First-principles data

[harmonic transition-state theory on rev-vdW-DF2] reaction Ru(acac)2(CO)2* → Ru(CH3C(O)CHC(CH2)O)(acac)(CO)2* + H* on Ru(0001), acac: acetylacetonate (remark: this method missed its lab check on barriers): log10 of the forward rate constant in s⁻¹ at 200 °C = 13.0, log10 of the forward rate constant in s⁻¹ at 300 °C = 13.1, log10 of the forward rate constant in s⁻¹ at 400 °C = 13.1, log10 of the reverse rate constant in s⁻¹ at 300 °C, per site at unit coverages = -2.1, log10 of the probability of reaction per surface impingement from the gas at 300 °C = 0.0
[harmonic transition-state theory on rev-vdW-DF2] loss of one O atom from adsorbed CH₂C(O)CHN(CH₂)CH₂O to the Cu(111) surface, leaving CH₂N(CH₂)CHC(CH₂)O* and O* (remark: this method missed its lab check on barriers): log10 of the forward rate constant in s⁻¹ at 200 °C = 6.1, log10 of the forward rate constant in s⁻¹ at 300 °C = 7.2, log10 of the forward rate constant in s⁻¹ at 400 °C = 8.1, log10 of the reverse rate constant in s⁻¹ at 300 °C, per site at unit coverages = 11.4
[harmonic transition-state theory on rev-vdW-DF2] MoOF(a) → MoF(a) + O(a) on the Mo(110) surface with a preadsorbed carbon density of 8.9 atoms/nm², 1.12 nm² of surface per periodic cell (remark: this method missed its lab check on clean surfaces' barriers; the surface itself rearranges; the layer rearranges into a higher form than its reference, and a lower one may exist; an adsorbed state may be short-lived; the layer has a lower arrangement that the search missed; may include a further rebuilding of the surface): log10 of the forward rate constant in s⁻¹ at 200 °C = 10.5, log10 of the forward rate constant in s⁻¹ at 300 °C = 10.9, log10 of the forward rate constant in s⁻¹ at 400 °C = 11.2
[harmonic transition-state theory on RPBE//rev-vdW-DF2] CHC* → CH* + C* on Si-terminated NbSi₂(10-12): log10 of the forward rate constant in s⁻¹ at 200 °C = 0.6, log10 of the forward rate constant in s⁻¹ at 300 °C = 2.8, log10 of the forward rate constant in s⁻¹ at 400 °C = 4.4, log10 of the reverse rate constant in s⁻¹ at 300 °C, per site at unit coverages = 6.4
[harmonic transition-state theory on optB88-vdW//rev-vdW-DF2] the reaction Mo((CH3)3CN)2(N(CH3)2)(NH)* → Mo((CH3)3CN)2(N(CH3)2)* + NH* on Mo/N-terminated β-Mo2N(001) (remark: the same calculation in rev-vdW-DF2 missed its lab check on barriers; the program warned about an electronic state): log10 of the forward rate constant in s⁻¹ at 200 °C = 1.3, log10 of the forward rate constant in s⁻¹ at 300 °C = 3.3, log10 of the forward rate constant in s⁻¹ at 400 °C = 4.7, log10 of the reverse rate constant in s⁻¹ at 300 °C, per site at unit coverages = 3.7
[harmonic transition-state theory on RPBE//rev-vdW-DF2] splitting of chemisorbed TiBr₂ into adsorbed TiBr and a bromine adatom on Al-terminated Al₃Ti(110) (remark: the program warned about an electronic state): log10 of the forward rate constant in s⁻¹ at 200 °C = 6.6, log10 of the forward rate constant in s⁻¹ at 300 °C = 7.6, log10 of the forward rate constant in s⁻¹ at 400 °C = 8.3, log10 of the reverse rate constant in s⁻¹ at 300 °C, per site at unit coverages = 10.8
[harmonic transition-state theory on rev-vdW-DF2] the reaction SiBr2I* → SiBr2* + I* on Si-terminated tetragonal MoSi2(112) (remark: this method missed its lab check on barriers; the saddle is mainly another motion than the bond's breaking): log10 of the forward rate constant in s⁻¹ at 200 °C = 11.8, log10 of the forward rate constant in s⁻¹ at 300 °C = 11.9, log10 of the forward rate constant in s⁻¹ at 400 °C = 11.9, log10 of the reverse rate constant in s⁻¹ at 300 °C, per site at unit coverages = 7.9
[harmonic transition-state theory on optB88-vdW//rev-vdW-DF2] surface dissociation step CH₃CH₂CH₂CH* + * → CH₃CH₂CH₂C* + H* on Al/Ni-terminated NiAl(110) (remark: the same calculation in rev-vdW-DF2 missed its lab check on barriers): log10 of the forward rate constant in s⁻¹ at 200 °C = 10.1, log10 of the forward rate constant in s⁻¹ at 300 °C = 10.7, log10 of the forward rate constant in s⁻¹ at 400 °C = 11.2, log10 of the reverse rate constant in s⁻¹ at 300 °C, per site at unit coverages = 7.3
[harmonic transition-state theory on optB88-vdW//rev-vdW-DF2] loss of one O atom from adsorbed CH₃O to the Ir(211) surface, leaving CH₃* and O* (remark: the same calculation in rev-vdW-DF2 missed its lab check on barriers): log10 of the forward rate constant in s⁻¹ at 200 °C = -1.8, log10 of the forward rate constant in s⁻¹ at 300 °C = 0.8, log10 of the forward rate constant in s⁻¹ at 400 °C = 2.7, log10 of the reverse rate constant in s⁻¹ at 300 °C, per site at unit coverages = -5.5
[harmonic transition-state theory on RPBE//rev-vdW-DF2] reaction Ti(CH3CH(CH3)O)N* → TiN* + CH3CH(CH3)O* on N/Ti-terminated TiN(100): log10 of the forward rate constant in s⁻¹ at 200 °C = -4.5, log10 of the forward rate constant in s⁻¹ at 300 °C = -1.5, log10 of the forward rate constant in s⁻¹ at 400 °C = 0.6, log10 of the reverse rate constant in s⁻¹ at 300 °C, per site at unit coverages = 7.2
[harmonic transition-state theory on r2SCAN+rVV10//rev-vdW-DF2] surface reaction CH₂CCHC(ads) + O(ads) → CHCCHC(ads) + OH(ads) on Rh(111) (remark: the same calculation in rev-vdW-DF2 missed its lab check on barriers; the slab's lower magnetic state isn't used): log₁₀(k1/s⁻¹), forward step, per site with θ = 1 for each adsorbed reactant, T = 200 °C = -2.9, log₁₀(k1/s⁻¹), forward step, per site with θ = 1 for each adsorbed reactant, T = 300 °C = -0.1, log₁₀(k1/s⁻¹), forward step, per site with θ = 1 for each adsorbed reactant, T = 400 °C = 1.9, log10 of the reverse rate constant in s⁻¹ at 300 °C, per site at unit coverages = 1.0
[harmonic transition-state theory on rev-vdW-DF2] reaction RhH(PF₃)₂* → RhH(PF₃)* + PF₃* on Si-terminated MnP-type RhSi(011) (axes b < a < c) (remark: this method missed its lab check on barriers): log10 of the forward rate constant in s⁻¹ at 200 °C = -0.8, log10 of the forward rate constant in s⁻¹ at 300 °C = 1.6, log10 of the forward rate constant in s⁻¹ at 400 °C = 3.3, log10 of the reverse rate constant in s⁻¹ at 300 °C, per site at unit coverages = 3.7
[harmonic transition-state theory on RPBE//rev-vdW-DF2] the reaction CH3CH2CH3* → CH3CH2CH2* + H* on Si/Ti-terminated C54-TiSi2(131) (axes a < b < c) (remark: the barrier may be too low, as DFT didn't follow the whole path): log10 of the forward rate constant in s⁻¹ at 200 °C = 1.6, log10 of the forward rate constant in s⁻¹ at 300 °C = 3.4, log10 of the forward rate constant in s⁻¹ at 400 °C = 4.6, log10 of the reverse rate constant in s⁻¹ at 300 °C, per site at unit coverages = 8.6, log10 of the probability of reaction per surface impingement from the gas at 300 °C = -12.5
[harmonic transition-state theory on r2SCAN+rVV10//rev-vdW-DF2] the reaction chain-C6* → CCCCC* + C* on Al-terminated RuAl(100), chain-C6: a chain of bare carbon atoms (remark: the same calculation in rev-vdW-DF2 missed its lab check on barriers): log10 of the forward rate constant in s⁻¹ at 200 °C = -6.7, log10 of the forward rate constant in s⁻¹ at 300 °C = -3.4, log10 of the forward rate constant in s⁻¹ at 400 °C = -1.1, log10 of the reverse rate constant in s⁻¹ at 300 °C, per site at unit coverages = 2.8
[harmonic transition-state theory on rev-vdW-DF2] Co(CH₂CHCH₂)* + H* → Co* + CH₃CHCH₂* on an Si-terminated CoSi₂(111) slab (remark: this method missed its lab check on barriers; the saddle is only one stage's, and another may be higher; DFT didn't follow the whole path): log₁₀(k1/s⁻¹), forward step, per site with θ = 1 for each adsorbed reactant, T = 200 °C = -2.0, log₁₀(k1/s⁻¹), forward step, per site with θ = 1 for each adsorbed reactant, T = 300 °C = 0.4, log₁₀(k1/s⁻¹), forward step, per site with θ = 1 for each adsorbed reactant, T = 400 °C = 2.2, log10 of the reverse rate constant in s⁻¹ at 300 °C, per site at unit coverages = 7.1
[harmonic transition-state theory on optB88-vdW//rev-vdW-DF2] AlH(CH₃)₂I* + Cu* → Al(CH₃)₂I* + CuH* on Al-terminated θ-CuAl₂(001) (remark: the same calculation in rev-vdW-DF2 missed its lab check on barriers; the surface itself rearranges; only an estimate, as no saddle converged): log₁₀(k1/s⁻¹), forward step, per site with θ = 1 for each adsorbed reactant, T = 200 °C = 1.3, log₁₀(k1/s⁻¹), forward step, per site with θ = 1 for each adsorbed reactant, T = 300 °C = 3.1, log₁₀(k1/s⁻¹), forward step, per site with θ = 1 for each adsorbed reactant, T = 400 °C = 4.3